Calculated properties

Calculations on a cadmium dopant on a gallium site in ordered Ga0.5Al1.5O3 (R3, No. 146) (1/4 substitution) with DFT (PBE) yield a lattice constant a of 4.913 Å, a lattice parameter c of 13.33 Å, an average distance from the dopant site to its 6 nearest neighbors of 2.216 Å and a volume change per atom of 2.352 %.

Calculations on a silicon dopant on a gallium site in cubic gallium(III) antimonide (x_Si = 6.25%) with DFT (PBE) yield a lattice constant a of 6.226 Å, an average distance from the dopant site to its 4 nearest neighbors of 2.667 Å and a volume change per atom of 0.531 %.

With DFT (PBE), we obtain for a tin dopant on an indium site in Au3AgIn (P3m1, No. 156) (1/6 substitution) a lattice constant a of 4.614 Å, a lattice parameter c of 5.711 Å, an average distance from the dopant site to its 11 nearest neighbors of 3.108 Å and a volume change per atom of 0.006 %.

Calculations on ordered Ga0.8Al0.2Sb (Cm, No. 8) with r2SCAN meta-GGA yield a lattice constant a of 7.515 Å, a cell length b of 4.357 Å, a lattice parameter c of 17.87 Å, a D_calc of 5.243 g/cm^3, an average nearest-neighbor distance ⟨d_NN⟩ of 2.655 Å and an average distance between Ga and its 4 nearest neighbours of 2.658 Å.

With DFT (PBE), we obtain for ordered In0.5Ga0.5P0.5As0.5 (R3m, No. 160) a lattice constant a of 4.131 Å, a lattice parameter c of 20.41 Å, a D_calc of 4.796 g/cm^3, an average nearest-neighbor distance ⟨d_NN⟩ of 2.506 Å and a min. internuclear distance of 2.479 Å.

Calculations on MgZn2O3 (P6_3mc, No. 186) with DFT (PBE) yield a lattice constant a of 3.292 Å and a lattice parameter c of 15.71 Å.

Calculations on YSc2InN4 (I-4m2) with DFT (PBE) yield a lattice constant a of 4.674 Å, a lattice parameter c of 9.328 Å, a D_calc of 5.698 g/cm^3, an average nearest-neighbor distance ⟨d_NN⟩ of 2.260 Å and a min. internuclear distance of 2.217 Å.

With DFT (PBEsol), we obtain for LaYSc2O6 (I-42m, No. 121) a lattice constant a of 5.591 Å, a lattice parameter c of 8.009 Å, a D_calc of 5.487 g/cm^3, an average nearest-neighbor distance ⟨d_NN⟩ of 2.115 Å and an average distance between Sc and its 6 nearest neighbours of 2.054 Å.

Calculations on a tantalum dopant on a vanadium site in Cu3Au-type VPt3 (1/8 substitution) with DFT (PBE) yield a lattice constant a of 3.931 Å, an average distance from the dopant site to its 12 nearest neighbors of 2.785 Å and a volume change per atom of 0.930 %.

Calculations on Fe2PtNi (Pmmm) with DFT (PBEsol) yield a lattice constant a of 2.615 Å, a cell length b of 3.612 Å, a lattice parameter c of 5.151 Å, a D_calc of 12.47 g/cm^3, an average nearest-neighbor distance ⟨d_NN⟩ of 2.482 Å and a min. internuclear distance of 2.409 Å.

With DFT (PBEsol), we obtain for ReRu (R-3m, No. 166) a lattice constant a of 2.706 Å, a lattice parameter c of 13.23 Å, a D_calc of 17.05 g/cm^3, an average nearest-neighbor distance ⟨d_NN⟩ of 2.703 Å and a min. internuclear distance of 2.703 Å.

Calculations on ordered Zr0.5Ti0.5Ge0.5Si1.5 (C2, No. 5) with DFT-LDA yield a lattice constant a of 4.940 Å, a cell length b of 8.439 Å, a lattice parameter c of 5.009 Å, a D_calc of 5.407 g/cm^3, an average nearest-neighbor distance ⟨d_NN⟩ of 2.590 Å and a cell angle beta (conventional cell) of 119.5 °.

Calculations on a carbon dopant on a nitrogen site (next to 2 Hf and 4 Ti) in ordered Hf0.5Ti0.5N (P4/mmm, No. 123) (x_C = 12.5%) with DFT (PBEsol) yield a lattice constant a of 3.102 Å, a lattice parameter c of 4.382 Å, an average distance from the dopant site to its 6 nearest neighbors of 2.152 Å and a volume change per atom of 0.902 %.

With DFT (PBEsol), we obtain for a tin dopant on a bismuth site (site 1 of 2) in Rh3Bi2S2 (C2/m, No. 12) (x_Sn = 12.5%) a lattice constant a of 11.26 Å, a cell length b of 8.269 Å, a lattice parameter c of 7.910 Å, an average distance from the dopant site to its 6 nearest neighbors of 2.813 Å and a volume change per atom of -0.654 %.

Calculations on an arsenic dopant on a tellurium site (site 4 of 5) in ordered W0.5Mo0.5Te1.25S0.25Se0.5 (Cm, No. 8) (1/10 substitution) with r²SCAN+rVV10 yield a lattice constant a of 27.95 Å, a cell length b of 3.431 Å, a lattice parameter c of 5.924 Å, an average distance from the dopant site to its 3 nearest neighbors of 2.533 Å and a volume change per atom of -1.414 %.

Calculations on Cd substituting for Al in Al (Fm-3m) (1 in 27) with r2SCAN meta-GGA yield a lattice constant a of 4.015 Å, an average distance from the dopant site to its 12 nearest neighbors of 2.874 Å and a volume change per atom of 1.601 %.

Calculations on an aluminum dopant on a silicon site in ordered TiSi0.5Ge0.5 (Pmmm, No. 47) (x_Al = 25%) with DFT (PBE) yield a lattice constant a of 3.749 Å, a cell length b of 3.818 Å, a lattice parameter c of 4.344 Å, an average distance from the dopant site to its 12 nearest neighbors of 2.810 Å and a volume change per atom of 0.601 %.

With DFT (PBEsol), we obtain for a substitutional tungsten atom in columbium (I4/mmm, No. 139) (+1.5% (001) epitaxial strain, dopant fraction 1/32) a lattice constant a of 3.319 Å, a lattice parameter c of 3.211 Å, an average distance from the dopant site to its 14 nearest neighbors of 3.012 Å and a volume change per atom of -0.265 %.

With DFT (PBEsol), we obtain for ordered Zn0.5Cd0.5CO3 (R-3, No. 148) a lattice constant a of 4.804 Å and a lattice parameter c of 15.55 Å.

With PBE+D3(BJ), we obtain for NbWS2Se2 (Cm, No. 8) a lattice constant a of 12.20 Å, a cell length b of 3.293 Å, a lattice parameter c of 5.718 Å, a D_calc of 7.301 g/cm^3, an average nearest-neighbor distance ⟨d_NN⟩ of 2.460 Å and a cell angle beta (conventional cell) of 99.09 °.

Calculations on Te substituting for S (site 3 of 3) in W2S3Se (P3m1) (1 in 12) with PBE+D3(BJ) yield a lattice constant a of 3.202 Å, a lattice parameter c of 12.53 Å, an average distance from the dopant site to its 3 nearest neighbors of 2.704 Å and a volume change per atom of 3.087 %.

With r2SCAN meta-GGA, we obtain for a bismuth dopant on a germanium site (site 1 of 2) in ordered TiGe0.5Si1.5 (P2, No. 3) (1/6 substitution) a lattice constant a of 4.875 Å, a cell length b of 8.415 Å, a lattice parameter c of 4.955 Å, an average distance from the dopant site to its 10 nearest neighbors of 2.822 Å and a volume change per atom of 2.400 %.

With DFT (PBEsol), we obtain for a mercury dopant on a gallium site in a sheet of ordered Al0.5Ga0.5Cl3 (1/4 substitution) a lattice constant a of 6.059 Å, a vertical height h between the lowest and highest atoms of 2.821 Å, an average distance from the dopant site to its 6 nearest neighbors of 2.585 Å and a relative change in area per atom of 2.553 %.

With DFT (PBE), we obtain for a tin dopant on an aluminum site (12-fold site) in Ti6Pt7Al16 (Fm-3m, No. 225) (1/16 substitution) a lattice constant a of 12.31 Å, an average distance from the dopant site to its 12 nearest neighbors of 2.891 Å and a volume change per atom of 1.932 %.

With DFT (PBEsol), we obtain for a gallium dopant on a silicon site (next to 4 Ge) in ordered Ge0.5SiSn0.5C (P3m1, No. 156) (x_Ga = 25%) a lattice constant a of 3.442 Å, a lattice parameter c of 18.11 Å, an average distance from the dopant site to its 4 nearest neighbors of 2.413 Å and a volume change per atom of -0.102 %.

Calculations on Ta substituting for Hf in rock-salt HfN (Fm-3m) (1 in 16) with DFT-LDA yield a lattice constant a of 4.458 Å, an average distance from the dopant site to its 6 nearest neighbors of 2.234 Å and a volume change per atom of -0.533 %.

Calculations on Sb substituting for Ge (site 1 of 2) in SnGe2SiO8 (Imm2) (1 in 6) with r2SCAN meta-GGA yield a lattice constant a of 6.312 Å, a cell length b of 6.413 Å, a lattice parameter c of 5.917 Å, an average distance from the dopant site to its 6 nearest neighbors of 2.038 Å and a volume change per atom of 3.543 %.

Calculations on a tin dopant on an antimony site in trisodium antimonide (Cmcm, No. 63) (-1.2% (11-20) epitaxial strain, dopant fraction 1/8) with DFT (PBEsol) yield a lattice constant a of 5.363 Å, a cell length b of 9.077 Å, a lattice parameter c of 9.317 Å, an average distance from the dopant site to its 11 nearest neighbors of 3.284 Å and a volume change per atom of 0.293 %.

With DFT (PBEsol), we obtain for a lead dopant on an aluminum site (6-fold site) in Al3S4 (I4_1/amd, No. 141) (1/12 substitution) a lattice constant a of 7.227 Å, a lattice parameter c of 10.02 Å, an average distance from the dopant site to its 6 nearest neighbors of 2.769 Å and a volume change per atom of 4.724 %.

Calculations on WTaS4 (P-6m2, No. 187) with PBE+D3(BJ) yield a lattice constant a of 3.227 Å and a lattice parameter c of 12.03 Å.

Calculations on a phosphorus dopant on an oxygen site (site 4 of 4) in ordered Mg0.875Zn0.125O (P2/m, No. 10) (1/16 substitution) with r2SCAN meta-GGA yield a lattice constant a of 5.239 Å, a cell length b of 3.034 Å, a lattice parameter c of 10.16 Å, an average distance from the dopant site to its 6 nearest neighbors of 2.321 Å and a volume change per atom of 6.877 %.

With DFT (PBE), we obtain for CsCl-type AlIr a lattice constant a of 3.016 Å. Experiment gives it a = 2.983 Å (CsCl type).